a-InZnO (In:Zn = 1:5), O atom (bonded to 1 In and 3 Zn; 3.27 Å from the defect) at an O vacancy (charge 0; the missing O was bonded to 4 Zn; nearest metals Zn at 1.5 Å, Zn at 1.8 Å, Zn at 2.0 Å, Zn at 2.4 Å and Zn at 3.2 Å) by LAK on r2SCAN geometries (remark: such values missed their lab check; a learned potential made the glass) → ¹⁷O QCC (C_Q) -1.85 MHz